DFT results

We ran DFT (LDA) on P substituting for N in V3Ga2N (P4132) (1 in 4) (remark: doubtful: it includes the strain energy of another functional's geometry) and found that its ΔE$_{sub}$ is 2.3 eV.